{"compound": "BaV(PO4)2", "space_group": "C2/m", "method": "r2SCAN+U", "lowest optical phonon frequency at Γ [cm-1]": 77}
{"compound": "La17GdO24Cl6", "space_group": "P2/m, #10", "method": "r²SCAN", "lowest optical phonon frequency at Γ [cm-1]": -32}
{"compound": "Hf2Zr2NbC4N", "space_group": "C2/m, #12", "method": "r²SCAN", "lowest optical phonon frequency at Γ [cm-1]": 132, "ω_max(Γ) without LO-TO splitting [cm-1]": 661}
{"compound": "Ba8Ta14WTcO48", "space_group": "P312, #149", "method": "r²SCAN", "lowest optical phonon frequency at Γ [cm-1]": 21}